{"formula": "strontium gadolinium molybdenum oxide (SrGdMo2O6)", "sg": "P21", "xc": "r²SCAN+U", "calculated band gap [eV]": 1.44}
{"formula": "SbPoCl", "sg": "P63mc", "xc": "r²SCAN+rVV10", "calculated band gap [eV]": 0.54}
{"formula": "uranium copper phosphide (UCu2P2)", "sg": "P-3m1", "xc": "r²SCAN", "calculated band gap [eV]": 0.00}
{"formula": "FeOsO4", "sg": "I41md", "xc": "r²SCANh", "calculated band gap [eV]": 1.09}
{"formula": "sodium chromium vanadium oxide (NaCrVO4)", "sg": "Cmc21", "xc": "r²SCAN+U", "calculated band gap [eV]": 1.81}
{"formula": "chalcopyrite CuAlSe2", "sg": "I-42d", "xc": "DD-RSH-CAM with spin-orbit coupling", "calculated band gap [eV]": 2.98, "expt.": "band gap 2.67 eV (direct)"}
{"formula": "MgRh7H2", "sg": "Fm-3m", "xc": "r²SCAN", "calculated band gap [eV]": 0.00}
{"formula": "Pb7Th3Si6O25", "sg": "P1", "xc": "HSE", "calculated band gap [eV]": 4.07}